Computed values

Q: What does r2SCAN on r2SCAN+rVV10 geometries give for a surface O atom (bonded to C and Si; 1.3 Å below the surface's top heavy atom; one of 4 alike) of α-cristobalite-type SiO2(101) with a surface OCH3 concentration of 4.9 × 10¹⁸ m⁻²?
A: The Bader atomic charge q(O) in the electronic ground state is -1.40 e and the Bader charge on core-ionised O, counting the hole's positive charge is -0.78 e.

Q: What does HSE06 ΔSCF on r2SCAN geometries give for an O atom (of a hydroxyl; neighbours Ga at 2.09 Å (which has 5 O), In at 2.32 Å (5 O), In at 2.49 Å (6 O); H at 0.982 Å; 0.98 Å from the defect) at interstitial H (charge -1; as a hydroxyl; nearest metals Ga at 2.6 Å, Ga at 2.7 Å, Zn at 2.8 Å, In at 2.9 Å and In at 3.0 Å) in amorphous InGaZnO4 with a low mass density of 5.53 g cm⁻³ (remark: a learned potential made the glass; metals trap two of the electrons, and in HSE06 such forms are almost never as stable as charge +1; includes a lasting rearrangement of the glass; without the cell's charged background, about 0.2 eV higher per unit of positive charge)?
A: The O 1s binding energy relative to the average for oxygen in the defect-free film is -0.05 eV.

Q: What does r2SCAN+rVV10 give for CH2 adsorbed on bare Mo(110) (coverage 0.89 per nm², intact)?
A: The shortest bond from adsorbate C to surface Mo is 2.16 Å, the shortest bond from adsorbate H to surface Mo is 2.03 Å and the largest adsorption-induced change in C-H bond length is 0.070 Å.

Task: estimate the HSE06 result for a Be-on-Hf substitution in monoclinic hafnium(IV) oxide (lowest formation energy configuration for each q) (remark: not checked against measurements).
Answer: shift of the defect formation energy on -1.5% hydrostatic volume change, q = -2, Fermi level pinned at the valence band maximum 95 meV, shift of the defect formation energy on +1.5% hydrostatic volume change, q = -2, Fermi level pinned at the valence band maximum -63 meV, E_form(ε_biax = -2%) − E_form(ε_biax = 0), (001) plane, q = -2, E_F = E_V 156 meV, E_form(ε_biax = +2%) − E_form(ε_biax = 0), (001) plane, q = -2, E_F = E_V -172 meV, ΔE^f (q = -2, E_F = E_v, σ ∥ [100], ε = -1%) 113 meV and ΔE^f (q = -2, E_F = E_v, σ ∥ [100], ε = +1%) -113 meV

Q: What does PBEsol on HSE06 geometries give for a S–vacancy defect pair (S_Si–V_Si) in diamond cubic elemental silicon (space group Fd-3m) (charge -1, spin 1/2, about Cs symmetry, nucleus: S with 3 Si at 2.31 Å, part of the defect, 3.76 Å from the atom with the most spin) (remark: not a gapped ground state in this method; sensitive to the k-mesh; rough, as it's sensitive to the k-mesh; the isotropic part lacks core polarization)?
A: The isotropic ³³S hyperfine constant is 38.7 MHz and the b(³³S) [A∥ = a + 2b] is -0.15 MHz.

Q: What does RPBE//rev-vdW-DF2 give for RuO2 adsorbed on Ru(0001) precovered with 15.7 Si per nm² (1.02 nm² cell) (remark: the same calculation in rev-vdW-DF2 missed its lab check on clean surfaces; the layer is metastable)?
A: The adsorbate binding energy (negative = attractive) is -5.07 eV and the shift in adsorption energy vs. the clean surface (positive if weaker) is -1.54 eV.

Task: estimate the PBE0-D3(BJ)//ωB97X-D3(BJ) result for the dipolar dissociation (DD) channel e⁻ + ZrOCl → Cl⁻ + [ZrO]⁺ + e⁻ (gas phase) (remark: not checked against measurements).
Answer: thermochemical threshold E_th(0 K) 8.07 eV

Q: What does PBEsol on r2SCAN+rVV10 geometries give for N substituting for O at the 180° domain wall on (100) in tetragonal PbTiO3 (a and b fixed to the SrTiO3 lattice, q = -1, defect site (0.5, 0, 0.5) in the paraelectric reference cell, 65 Å² of wall per defect, wall kept planar as it moves) (remark: not checked against measurements; uncorrected for its images' field, which can attract the wall)?
A: The barrier to the wall stepping through the defect in the more favourable direction is 0.322 eV, the barrier to the wall stepping through the defect in the less favorable direction is 0.322 eV, the overall energy barrier for the domain wall to pass the defect, easier direction is 0.364 eV and the overall migration barrier of the domain wall past the defect in the harder direction is 0.365 eV.